Simulation summary

GGA-PBEsol run on AlLi5O4 (space group P-4m2, no. 115) finished: crystal density = 2.25 g/cm3; vs measured: AlLi5O4 (phase not stated): density 2.22 g/cm³
r²SCAN+U+rVV10 run on Cs3Mo2HBr8 (space group Cm) finished: maximum on-site magnetic moment = 1.43 μB, net magnetization = 0.00 T